According to HSE06, antimony-site erbium in BiSbTe3 [P2/m] (an ordered alloy) has a distance from the Er atom to its nearest neighbour, Te (charge 0) of 3.07 Å and a displacement of the Er atom from the lattice site (charge 0) of 0.12 Å.